{"formula": "As4 Cd1 Ga2 Sn1", "sg": "I-42m, no. 121", "xc": "HSE06+SOC", "thermoelectric power of the undoped crystal at 300 K with density-of-states scattering [μV/K]": -966, "thermoelectric power of the undoped crystal at 600 K with density-of-states scattering [μV/K]": -476, "thermoelectric power of the undoped crystal at 900 K with density-of-states scattering [μV/K]": -306}
{"formula": "Fe1 Nb2 Pd1 Sn2", "sg": "I-42d, no. 122", "xc": "r²SCAN+SOC", "remark": "The undoped crystal's own electrons and holes change the coefficient by 10 μV/K or more up to 10¹⁹ per cm³ at 600 K and up to 10²⁰ at 900 K, and the second set's often at heavier doping and lower temperature too. Those values, of which some even have their sign reversed, hang on the gap, and on giving electrons and holes the same relaxation time. HSE06 gives these bands a gap of 0.81 eV", "thermoelectric power of the undoped crystal at 600 K with density-of-states scattering [μV/K]": -380, "thermoelectric power of the undoped crystal at 900 K with density-of-states scattering [μV/K]": -252}
{"formula": "Cd3 Hg1 Te4", "sg": "P-43m, no. 215", "xc": "r²SCAN+SOC", "remark": "The undoped crystal's own electrons and holes change the coefficient by 10 μV/K or more up to 10¹⁸ per cm³ at 600 K and up to 10¹⁹ at 900 K, and the second set's often at heavier doping and lower temperature too. Those values, of which some even have their sign reversed, hang on the gap, and on giving electrons and holes the same relaxation time. r2SCAN usually makes a gap too narrow. HSE06 gives these bands a gap of 0.82 eV", "thermoelectric power of the undoped crystal at 300 K with density-of-states scattering [μV/K]": -792, "thermoelectric power of the undoped crystal at 600 K with density-of-states scattering [μV/K]": -384, "thermoelectric power of the undoped crystal at 900 K with density-of-states scattering [μV/K]": -251}
{"formula": "Cd1 Se4 Zn3", "sg": "P-43m, no. 215", "xc": "r²SCAN+SOC", "thermoelectric power of the undoped crystal at 900 K with density-of-states scattering [μV/K]": -800}
{"formula": "Sr2PtTiO6", "sg": "I4/m", "xc": "r²SCAN+SOC", "remark": "The undoped crystal's own electrons and holes change the coefficient by 10 μV/K or more up to 10¹⁸ per cm³ at 900 K, and the second set's often at heavier doping and lower temperature too. Those values hang on the gap, and on giving electrons and holes the same relaxation time. r2SCAN usually makes a gap too narrow. HSE06 gives these bands a gap of 2.48 eV", "thermoelectric power of the undoped crystal at 600 K with density-of-states scattering [μV/K]": -1060, "thermoelectric power of the undoped crystal at 900 K with density-of-states scattering [μV/K]": -727}
{"formula": "eta-Ta2N3", "xc": "HSE06+SOC", "thermoelectric power of the undoped crystal at 300 K with density-of-states scattering [μV/K]": 11, "thermoelectric power of the undoped crystal at 600 K with density-of-states scattering [μV/K]": 19, "thermoelectric power of the undoped crystal at 900 K with density-of-states scattering [μV/K]": 28}
{"formula": "Hg4 Mg1 Se5", "sg": "I-4m2, no. 119", "xc": "r²SCAN+SOC", "remark": "The undoped crystal's own electrons and holes change the coefficient by 10 μV/K or more up to 10¹⁹ per cm³ at 300 K, up to 10²⁰ at 600 K and up to 10²⁰ at 900 K, and the second set's often at heavier doping and lower temperature too. Those values, of which some even have their sign reversed, hang on the gap, and on giving electrons and holes the same relaxation time. r2SCAN can close a real gap. HSE06 gives these bands a gap of 0.32 eV", "thermoelectric power of the undoped crystal at 300 K with density-of-states scattering [μV/K]": -52, "thermoelectric power of the undoped crystal at 600 K with density-of-states scattering [μV/K]": -34, "thermoelectric power of the undoped crystal at 900 K with density-of-states scattering [μV/K]": -30}
{"formula": "Lu2 O7 Ta2", "sg": "Fd-3m, no. 227", "xc": "HSE06+SOC", "thermoelectric power of the undoped crystal at 300 K with density-of-states scattering [μV/K]": 87, "thermoelectric power of the undoped crystal at 600 K with density-of-states scattering [μV/K]": 109, "thermoelectric power of the undoped crystal at 900 K with density-of-states scattering [μV/K]": 98}
{"formula": "Sn2Te5", "sg": "C2/m", "xc": "HSE06+SOC", "thermoelectric power of the undoped crystal at 300 K with density-of-states scattering [μV/K]": 78, "thermoelectric power of the undoped crystal at 600 K with density-of-states scattering [μV/K]": 106, "thermoelectric power of the undoped crystal at 900 K with density-of-states scattering [μV/K]": 130}
{"formula": "B2 Ge1 Rh5 Sc2", "sg": "P4/mbm, no. 127", "xc": "HSE06+SOC", "thermoelectric power of the undoped crystal at 300 K with density-of-states scattering [μV/K]": -3, "thermoelectric power of the undoped crystal at 600 K with density-of-states scattering [μV/K]": -10, "thermoelectric power of the undoped crystal at 900 K with density-of-states scattering [μV/K]": -18}
{"formula": "Ge4 Ni4 Zr3", "sg": "Immm, no. 71", "xc": "HSE06+SOC", "thermoelectric power of the undoped crystal at 300 K with density-of-states scattering [μV/K]": 82, "thermoelectric power of the undoped crystal at 600 K with density-of-states scattering [μV/K]": 80, "thermoelectric power of the undoped crystal at 900 K with density-of-states scattering [μV/K]": 62}
{"formula": "Ca1 Ge1 Mg1", "sg": "Pnma, no. 62", "xc": "r²SCAN+SOC", "remark": "The undoped crystal's own electrons and holes change the coefficient by 10 μV/K or more up to 10¹⁸ per cm³ at 300 K, up to 10¹⁹ at 600 K and up to 10²⁰ at 900 K, and the second set's often at heavier doping and lower temperature too. Those values, of which some even have their sign reversed, hang on the gap, and on giving electrons and holes the same relaxation time. r2SCAN usually makes a gap too narrow. HSE06 gives these bands a gap of 0.27 eV", "thermoelectric power of the undoped crystal at 300 K with density-of-states scattering [μV/K]": 275, "thermoelectric power of the undoped crystal at 600 K with density-of-states scattering [μV/K]": 140, "thermoelectric power of the undoped crystal at 900 K with density-of-states scattering [μV/K]": 94}